crystal, symmetry, case, method, work function [eV]
IrZn, Pm-3m, (211) surface, r²SCAN, 4.94